First-principles data

Within HSE06 on r²SCAN+rVV10 geometries, Mg/Ti co-doped zinc-blende AlN (12.5% Mg and 12.5% Ti, as fractions of cation sites) (stress-free, one quasi-random Al36Mg6Ti6N48 cell) (remark: this method missed its lab check) is found to have a calculated bandgap energy (counting any defect levels) of 3.02 eV.

Within DD-PBE0 on r²SCAN+rVV10 geometries, perovskite-type SrTiO₃ ((110) film at -0.5% biaxial strain, space group Cm) (remark: not checked against measurements; its symmetry isn't settled) is found to have a calculated bandgap energy of 3.38 eV.

a rhombohedrally stacked H-MoTe₂ bilayer (AbA/BcB from bottom to top) (at +4% biaxial strain, sites lettered from the bottom, anions in capitals) was studied in rev-vdW-DF2 (remark: not checked against measurements), where its calculated bandgap energy equals 0.33 eV.

Within HSE06 on r²SCAN+rVV10 geometries, Li-Nb co-doped wurtzite GaN with 12.5% Li and 12.5% Nb on the cation sites (stress-free, one quasi-random Ga36Li6Nb6N48 cell) (remark: this method missed its lab check) is found to have a calculated bandgap energy (counting any defect levels) of 1.07 eV.

Within DFT (LDA), layered hexagonal (held flat) AlN with Ca on 16.7% of the cation sites and Ta on 8.33% of the cation sites (stress-free, one quasi-random Al36Ca8Ta4N48 cell) (remark: the same calculation in HSE06 missed its lab check) is found to have a calculated bandgap energy (counting any defect levels) of 0.92 eV.

the polar Pca2₁ phase of HfO₂ with 12.5 cat.% Sm and compensating vacancies on 3.12% of O sites (stress-free, one quasi-random Hf28Sm4O62 cell, lowest unconstrained path found for polarization reversal in 32 formula units) was studied in HSE06 on r²SCAN+rVV10 geometries (remark: 4f levels left out), where its calculated bandgap energy (at the transition state) equals 5.22 eV.

antipolar orthorhombic (Pbca) ZrO2 with Ba on 3.12% of the cation sites and compensating vacancies on 1.56% of the O sites (clamped to the polar phase's (001) plane at -1% biaxial strain, in its own lowest orientation, one quasi-random Zr31BaO63 cell) was studied in HSE06 on r²SCAN+rVV10 geometries (remark: not checked against measurements), where its calculated bandgap energy (counting any defect levels) equals 5.35 eV.

Within HSE06 on r²SCAN+rVV10 geometries, antipolar o-Hf₀.₅Zr₀.₅O₂ (Pbca) containing 6.25% La and 3.12% Si on a cation basis plus compensating V_O on 1.56% of the O sublattice (stress-free, one quasi-random Zr15Hf14La2SiO63 cell) (remark: not checked against measurements) is found to have a calculated bandgap energy (counting any defect levels) of 5.31 eV.

Within DFT-HSE06, tetragonal P42/nmc Hf₀.₅Zr₀.₅O₂ with Lu substituting 6.25% of the cation sites and charge-compensating vacancies on 1.56% of the O sites (stress-free, one quasi-random Hf15Zr15Lu2O63 cell) (remark: not checked against measurements) is found to have a calculated bandgap energy (counting any defect levels) of 5.78 eV.

tetragonal P42/nmc ZrO₂ with Al substituting 6.25% of the cation sites and charge-compensating vacancies on 1.56% of the O sites (clamped to the polar phase's (111) plane at 0% biaxial strain, in its own lowest orientation, one quasi-random Zr30Al2O63 cell) was studied in HSE06 on r²SCAN+rVV10 geometries (remark: not checked against measurements), where its calculated bandgap energy (counting any defect levels) equals 5.40 eV.

perovskite-type SrTiO₃ in which barium replaces 1 of the strontium atoms in 4 formula units ((111) film at +2% biaxial strain, space group Pm) was studied in DFT (LDA) (remark: not checked against measurements; for one orientation of the dopants; its symmetry isn't settled), where its calculated bandgap energy equals 2.00 eV.

Sc-doped wurtzite AlN with Sc on 25% of cation sites, confined to alternate (0001) planes (stress-free, Al36Sc12N48 cell) was studied in DFT-PBEsol (remark: the same calculation in HSE06 missed its lab check), where its calculated bandgap energy (counting any defect levels) equals 3.50 eV.

Within DFT-PBEsol, the polar Pca2₁ phase of Hf₀.₅Zr₀.₅O₂ with 3.12 cat.% Mg and compensating vacancies on 1.56% of O sites ((111) film at -1% biaxial strain, one quasi-random Zr16Hf15MgO63 cell) (remark: not checked against measurements) is found to have a calculated bandgap energy (counting any defect levels) of 3.69 eV.

Within HSE06 on r²SCAN+rVV10 geometries, wurtzite Al₀.₆₇Sc₀.₃₃N containing 8.33 at.% lanthanum relative to total cations (stress-free, one quasi-random Al28Sc16La4N48 cell) (remark: this method missed its lab check) is found to have a calculated bandgap energy (counting any defect levels) of 3.81 eV.

Within HSE06 on r²SCAN+rVV10 geometries, ZrO₂ + 12.5 at.% Y (cation basis), orthorhombic Pbca, antipolar, with 3.12% of O sites empty to balance the dopant charge (stress-free, one quasi-random Zr28Y4O62 cell) (remark: not checked against measurements) is found to have a calculated bandgap energy (counting any defect levels) of 5.22 eV.

(Pb + F)-doped rutile TiO₂ (8-f.u. cell, 1 Ti replaced with Pb, 2 O replaced with F) (lowest arrangement found, stress-free, space group Imm2) was studied in HSE06 on r²SCAN+rVV10 geometries (remark: not checked against measurements), where its calculated bandgap energy equals 3.08 eV.